DFT results

According to r2SCAN meta-GGA, Ca4MnO6 (space group R-3c) has a density of 3.85 g/cm³, an energy above competing phases of 16 meV/atom and a cohesive energy of 5.55 eV/atom.
According to r2SCAN meta-GGA, LuAlF6 (space group Fm-3m) has a density of 4.32 g/cm³ and a cohesive energy of 5.75 eV/atom.